Calculated properties

1. (101) surface of α-cristobalite SiO₂ with 4.9 Q³ silanols/nm², band of the rock of CH3 bonded to Ga (mixed with the motion of the slab's own bonds; 4 modes per cell) at the reacting site after the step O-SiMe3* + GaMe3 → O-GaMe2* + SiMe4 (earlier: SiMe3(NMe2) binds at O-H and loses NMe2 as HNMe2), 1.6 nm² cell: DFT (PBEsol) (remark: such values missed their lab check in r2SCAN+rVV10; the product may have lower forms; less sure, as it couples to atoms that were held) harmonic vibrational frequency (intensity-weighted average) 718 1/cm